Task: estimate the DFT-r2SCAN result for YRhPtZn [F-43m].
Answer: absorptive part of the interband relative permittivity at 0.5 eV 62, absorptive part of the interband relative permittivity at 0.75 eV 39, absorptive part of the interband relative permittivity at 1 eV 42, absorptive part of the interband relative permittivity at 1.25 eV 30, absorptive part of the interband relative permittivity at 1.5 eV 15 and absorptive part of the interband relative permittivity at 2 eV 15

Q: What does r²SCAN+rVV10 shifted to the HSE06 gap give for Hg<sub>3</sub>TiO<sub>2</sub>F<sub>6</sub> [R-3m]?
A: The refractive index extrapolated to infinite wavelength is 1.89, the high-frequency relative permittivity is 3.55, the index of refraction at 589 nm is 1.93, the Δn (long-wavelength limit) is 0.217, the birefringence at a wavelength of 589 nm is 0.241 and the direct absorption onset at α = 1 μm⁻¹ is 4.16 eV.

Task: estimate the r²SCAN+rVV10 result for KPuGeSe4 [P2_1].
Answer: onset of opposite-spin states below the top of the valence band 0.66 eV and fully spin-polarised energy range at the bottom of the conduction band 0.69 eV

Task: estimate the DFT-r2SCAN result for TiMn<sub>2</sub>B<sub>2</sub> [I4/mmm].
Answer: magnetic moment per atom 0.0 μ_B/atom

Q: What does DFT-r2SCAN give for Sc<sub>3</sub>AuZn [Cmcm]?
A: The D(E<sub>F</sub>) is 0.56 per eV per atom.

Task: estimate the DFT-r2SCAN result for MgPd<sub>4</sub>Sn<sub>3</sub> [I4/mmm].
Answer: absorptive part of the interband relative permittivity at 3 eV 9.3 and absorptive part of the interband relative permittivity at 5 eV 9.5

Task: estimate the r²SCAN+U result for Be<sub>2</sub>FeF<sub>6</sub> [C2/c].
Answer: electric field gradient V<sub>zz</sub> at Be 0.189 ×10²¹ V/m², electric field gradient asymmetry η at the beryllium nucleus 0.82, absolute value of eQV_zz/h at the beryllium nucleus 0.242 MHz, highest nuclear quadrupole resonance frequency of beryllium 0.134 MHz, electric field gradient V<sub>zz</sub> at Fe 20.4 ×10²¹ V/m² and electric field gradient asymmetry η at the iron nucleus 0.22

Q: What does r²SCAN+rVV10 give for C12H13BN8 [P21]?
A: The volume per atom is 9 A^3/atom.